DFT results

Task: estimate the r2SCAN result for PtMn [Pm-3m] (remark: not the ground state).
Answer: density of states within about 0.2 eV of the Fermi level 0.443 states/eV per atom, mean Fermi velocity 7.499 10⁵ m/s, spin polarisation near the Fermi level -32.52 % and largest spin moment on one atom 4.195 μB
In experiments on PtMn (P4/mmm), the ordered moment is 4.3 μB (for Mn, atomically ordered).

Task: estimate the HSE12 result for Pd3Zn [Pm-3m] (-1.5% biaxial strain parallel to (001)).
Answer: density of states within about 0.2 eV of the Fermi level 0.631 states/eV per atom, mean Fermi velocity 5.052 10⁵ m/s, energy relative to the unstrained cell -3.781 meV/atom and mean in-plane stress, positive in tension 0.650 GPa

Task: estimate the WC result for Hf3VAl2C2 [P3m1] (remark: doubtful: the average over energy may be far from the value at the Fermi level itself, and can even change the other way).
Answer: density of states within about 0.2 eV of the Fermi level 0.463 states/eV per atom

Q: What does LDA give for Ca6PtAg [Amm2] (uniaxial [010] strain of +2.25%)?
A: The density of states within about 0.2 eV of the Fermi level is 0.764 states/eV per atom.

Task: estimate the HSE06 result for Ti2PdN [P63/mmc].
Answer: density of states within about 0.2 eV of the Fermi level 0.593 states/eV per atom

Q: What does r2SCAN give for LaGd2In3 [P4/mmm]?
A: The density of states within about 0.2 eV of the Fermi level is 0.620 states/eV per atom, the spin polarisation near the Fermi level is 17.25 %, the shear modulus (Hill average) is 30.18 GPa, the Young's modulus (Hill average) is 76.18 GPa, the elastic constant C11 is 69.97 GPa and the elastic constant C12 is 34.39 GPa.

Q: What does HSEsol give for HfMoWC2 [R3m]?
A: The density of states within about 0.2 eV of the Fermi level is 0.492 states/eV per atom.

Task: estimate the LDA result for Au3Cu2Sn [R32].
Answer: density of states within about 0.2 eV of the Fermi level 0.368 states/eV per atom

Q: What does PBEsol give for LaY2TiO [P4/mmm] (on the lattice of LaY2ZrO)?
A: The density of states within about 0.2 eV of the Fermi level is 1.245 states/eV per atom, the spin polarisation near the Fermi level is -2.71 % and the largest spin moment on one atom is 0.314 μB.

Q: What does LDA give for Ir2PtNi [Pmmm]?
A: The density of states within about 0.2 eV of the Fermi level is 1.284 states/eV per atom and the mean Fermi velocity is 3.011 10⁵ m/s.

Task: estimate the AM05 result for AgIn [Cmcm].
Answer: density of states within about 0.2 eV of the Fermi level 0.327 states/eV per atom

Task: estimate the HSE06 result for FeB-type manganese monoboride [Pnma] (+1% biaxial strain parallel to (100)).
Answer: density of states within about 0.2 eV of the Fermi level 0.265 states/eV per atom, spin polarisation near the Fermi level -26.91 % and largest spin moment on one atom 3.389 μB